DFT results

Within WC, the (11-20) facet of Si₂CGe (space group #160) (thickness t = 6.9 Å) is found to have a work function of 4.43 eV. Within GGA-PBEsol, the (110) facet of Cs₂TiCl₄Br₂ (space group #44) (thickness t = 12.0 Å) is found to have a calculated smallest direct gap of 1.814 eV. The (100) facet of PdNiSn₂ (space group #31) (thickness t = 7.7 Å) was studied in GGA-PBEsol, where its work function equals 4.44 eV. Within MACE-MPA-0 (machine-learned potential), InAlO₃ (space group #8) is found to have an elastic Debye temperature of 407.0 K. The (111) facet of vacancy-ordered double perovskite Cs₂PtI₆ (thickness t = 13.0 Å) was studied in HSE06@PBE, where its electron affinity equals 4.49 eV. The (110) facet of RuNiSi₂ (space group #123) (thickness t = 8.2 Å) was studied in GGA-PBEsol, where its surface energy equals 1.31 J/m2. Ba₂HF₃ (space group #160) was studied in PET-MAD-S 1.6 (machine-learned potential), where its volume equals 19.9 Å³/atom. Within GGA-PBE, HfZrH4 (space group C2/m) is found to have a density of states within about 0.4 eV of the Fermi level of 0.225 states/eV per atom.